DFT results

crystal & space group & system & theory & remark & net magnetic moment [μB per atom] & experiment \\
\hline
FeBe$_3$ & P4/mmm, No. 123 & uniaxial strain ε = +0.8% along [110] & r2SCAN+SOC & not the ground state & 0.00 & - \\
MoVS$_2$Se$_2$ & P3m1, No. 156 & - & r2SCAN & - & 0.16 & - \\
CoZrF6 & R-3 & - & PBEsol+U & - & 0.38 & - \\
L10 MnAl & - & - & r2SCAN+rVV10 & - & 1.34 & - \\
MgZrFe$_4$ & F-43m, No. 216 & - & r2SCAN+rVV10 & - & 1.30 & - \\
YBaCuFeO5 & P4mm & - & LDA & not the ground state & 0.49 & - \\
MnPd$_2$Pb & Fm-3m, No. 225 & with the lattice vectors of MnPd$_2$Sn & optB86b-vdW & - & 1.03 & - \\
Mg$_3$NiO$_4$ & Pm-3m, No. 221 & uniaxial strain ε = +1.5% along [110] & HSE06 & - & 0.00 & - \\
Zr$_2$VMo & R-3m, No. 166 & - & LDA & - & 0.00 & - \\
antiperovskite Mn$_4$N & Pm-3m, No. 221 & uniaxial strain ε = +0.5% along [001] & r2SCAN+rVV10 & - & 2.81 & unstrained Mn4N (Pm-3m): saturation moment per atom 0.2 μB (0 K) \\
TiNiIn & P6$_3$/mmc, No. 194 & with the lattice vectors of TiPtIn & HSE06 & - & 0.02 & - \\
Pd2Ni & I4/mmm & +3% uniaxial strain along [001] & BLYP & - & 0.45 & - \\